Calculated properties

Formula  Symmetry  System  Method  (0001) out-of-plane strain [%]
scandium aluminum nitride (Sc2AlN3)  P-3m1  (0001) plane strained biaxially by +2.4%  r2SCAN  -0.881
Pb4SnSe2Te3  R3m  (0001) plane strained biaxially by -3%  r2SCAN  3.100
ordered Hf0.5Zr0.5S2  P-3m1  (0001) plane strained biaxially by +1.5%  r2SCAN+D3(BJ)  -0.684
hafnium tin platinum selenide (HfSnPtSe6)  R3  (0001) plane strained biaxially by -1.2%  r2SCAN+D3(BJ)  1.157
TaMoSe2Te2  P3m1  -0.8% biaxial strain in the (0001) plane  r2SCAN+rVV10  0.287
ordered Mg0.5Zn0.5S  R3m  (0001) plane strained biaxially by -1.5%  r2SCAN  1.020
MgHg5Se4Te2  P3m1  (0001) plane strained biaxially by -1%  r2SCAN  0.857
PdNiO2  R-3m  -0.5% biaxial strain in the (0001) plane  r2SCAN  0.267
TiSiC2  R3m  (0001) plane strained biaxially by +1%  r2SCAN  -0.494
intermetallic Ru2Pt3  R-3m  (0001) plane strained biaxially by +0.8%  r2SCAN  -0.609
ZnAl2SnO6  P-3m1  +0.8% biaxial strain in the (0001) plane  r2SCAN+D3(BJ)  -1.163
SrCaNI  P-3m1  (0001) plane strained biaxially by -1.5%  r2SCAN  0.747
Sr3Ga3Ge2SbO14  P321  -1.5% biaxial strain in the (0001) plane  r2SCAN  1.119
2H-WS2  P63/mmc  -2% biaxial strain in the (0001) plane  r2SCAN+D3(BJ)  0.748
gallium sulfide (GaS)  R3m  (0001) plane strained biaxially by -1.5%  r2SCAN+D3(BJ)  0.831
K3Ta2BiO9  P-3m1  +2.25% biaxial strain in the (0001) plane  HSE06  -1.612
Ca3Al2Te6  R3  -1% biaxial strain in the (0001) plane  PBEsol  0.477
manganese nitride (Mn6N)  P-31m  (0001) plane strained biaxially by -0.8%  r2SCAN  0.700
Na3MoO3F3  R3  -1.5% biaxial strain in the (0001) plane  r2SCAN  1.413
yttrium nickel telluride (Y2Ni2Te)  P-6m2  (0001) plane strained biaxially by -1%  r2SCAN  0.855
scandium copper silicide (ScCuSi)  P63/mmc  (0001) plane strained biaxially by -1.6%  r2SCAN  2.326
ordered GaSe0.75S0.25  P63mc  (0001) plane strained biaxially by -1.2%  r2SCAN+D3(BJ)  0.660
sodium lutetium sulfide (NaLuS2)  R-3m  (0001) plane strained biaxially by +3%  r2SCAN  -1.900
Sn3TeSe5  R3  (0001) plane strained biaxially by -1.5%  r2SCAN+rVV10  1.398